Calculated properties

amorphous HfO2 with 6.7 OH/nm², reaction O-H* + Ta(NMe2)5 → O-Ta(NMe2)4* + HNMe2 (first ligand exchange), periodic surface cell, 1.19 nm² by ωB97M-V//r2SCAN+rVV10 (remark: not checked against measurements; one patch of a glass that a learned potential made) → energy of the separated products relative to the separated reactants -1.51 eV, reaction energy for the lowest-energy site found, between separated reactants and separated products -2.26 eV, reaction energy excluding product desorption (separated reactants to adsorbed products) -1.92 eV, desorption energy E_des (gaseous product) 0.40 eV
Ru(0001), with a quarter layer of O in hcp hollows (2×2), Cl atom (bonded to 3 Ru of the surface) of the adsorbed product of the step HfCl4 → HfCl3* + Cl*, coverage 0.99 per nm² by r2SCAN+rVV10 (remark: the product may have lower forms) → shortest adsorbate–surface Cl–Ru distance 2.46 Å, d_max(Cl–Ru) to the surface 2.51 Å, height relative to the topmost heavy atom of the surface before adsorption 0.8 Å
Pca2_1 ZrO2 (001) slab in vacuum (6 cation layers), polarization axis c, 1×2 in-plane supercell with 2 H⁺ bound to the negatively poled face and 2 OH⁻ to the positively poled face, 1 Ti replacing Zr per 53 Å² in the latter's outermost cation layer by r2SCAN+rVV10 (remark: not checked against measurements) → energy to dissolve rutile TiO2 in the host and precipitate monoclinic ZrO2 -0.668 eV per Ti
CH3N(CH2)CH3 on the mixed aluminum/iridium-terminated IrAl (110) surface by rev-vdW-DF2 → Bader charge on the adsorbate (net) -0.33 e, adsorption-induced work function shift Δφ for a surface area of 1.02 nm² per adsorbate -1.00 eV, top harmonic vibrational frequency of the adsorbed species 3019 cm^-1
originally clean (10-10) surface of β-Si3N4 after replacement of 2 N with 3 O per site at a site density of 3.0 nm⁻², reaction 2 N(surface) + 3 H2O(g) → 3 O(surface) + 2 NH3(g), 1.32 nm^2 surface supercell by HSE06//r2SCAN+rVV10 (remark: not checked against measurements; a rebuilt layer, which a real surface needn't reach; this coverage is unstable against its neighbours, or a lower structure was missed) → mean differential reaction energy over the range from zero to this coverage -6.12 eV, mean ΔE_rxn from 2.3 nm⁻² up to this coverage -3.68 eV
amorphous Al2O3 with 7.2 OH groups/nm², surface O atom (bonded to 2 Al; 2.2 Å below the adsorbate-free surface's top heavy atom) beside reacted CF2 (turned into CH2F2O (with H2O from the slab, with no bond to the surface)), coverage 0.90 × 10¹⁴ cm⁻² by HSE06 ΔSCF on r2SCAN+rVV10 geometries (remark: its lab check passed, but had no case like this; one small patch, and a learned potential made the glass; the surface is metastable, as it has a lower form; other products may be lower) → O 1s XPS binding energy referred to the vacuum level of the surface before adsorption and calibrated to a single measured peak 535.52 eV, ΔBE(O 1s) vs. the substrate peak -0.47 eV
amorphous In-Ga-Zn oxide (In:Ga:Zn = 2:1:1), H atom (neighbours Zn at 1.65 Å (which has 3 O), In at 1.82 Å (5 O); nearest O at 2.60 and 2.73 Å) at an O vacancy holding one H (charge -1; as H on metal; the missing O was bonded to 1 In, 1 Ga and 2 Zn; nearest metals In at 1.8 Å, Zn at 2.0 Å, Zn at 2.3 Å, Ga at 2.7 Å and Ga at 3.5 Å) by LAK on r2SCAN geometries (remark: such values missed their lab check, which had only other elements; a learned potential made the glass; it may ionize in a larger cell; metals trap two of the electrons, and in HSE06 such forms are almost never as stable as charge +1) → quadrupolar coupling C_Q(²H) 0.095 MHz, η (EFG) 0.01
In-Ga-Zn oxide (amorphous, 1:1:2 metal atomic ratio), O atom (bonded to 1 Ga and 3 Zn; 3.19 Å from the defect) at interstitial H (charge -1; as H on metal; nearest metals Zn at 1.7 Å, In at 2.1 Å, Zn at 2.3 Å, Ga at 2.6 Å and In at 3.2 Å) by LAK on r2SCAN geometries (remark: such values missed their lab check; a learned potential made the glass; usually not the lowest form at this charge; the sign means little, as η is near 1) → ¹⁷O quadrupolar coupling constant C_Q -1.46 MHz